Calculated properties

PdIn [No. 221] by GGA-PBEsol -> ρ 10.73 g/cc, electronic DOS g(E_F) 0.34 per eV per atom
CsK₂OI [No. 194] by r2SCAN+rVV10 -> volume 32.1 Å³/atom
Zr₂B₂C [No. 194] by r2SCAN meta-GGA -> formation energy per atom -1.00 eV per atom
Na2HfF6 [P21/c] by r2SCAN, of the electrons alone, at long wavelengths -> refractive index n 1.449, optical anisotropy Δn 0.036
TaWSe2S2 [P-6m2] by GGA-PBE -> ρ 7.05 g/cc, energy relative to competing phases 9 meV atom⁻¹, atomisation energy per atom 5.46 eV per atom, electronic DOS g(E_F) 0.46 per eV per atom
Nb₂InC MAX phase by r2SCAN meta-GGA -> volume 15.8 Å³/atom
WOClF [No. 71] by r2SCAN+rVV10 -> volume 16.1 Å³/atom
LiBa₂AgAs₂ [No. 187] by PBE, averaged at 300 K -> average hole effective mass 0.271 m₀
rhombohedral SbI3 [R-3] by r2SCAN+rVV10 -> formation energy per atom -0.37 eV per atom; vs experiment: formation enthalpy -100.4 kJ/mol (hexagonal, 298 K)
RbKCeTeO₆ [No. 216] by r2SCAN+rVV10 -> formation energy per atom -2.29 eV per atom
ZrTi₂S₆ [No. 12] by HSE06 hybrid DFT -> theoretical bandgap 0.89 eV
TlYSe₂ [No. 160] by r2SCAN+rVV10 -> net magnetization 0.00 Bohr magnetons per atom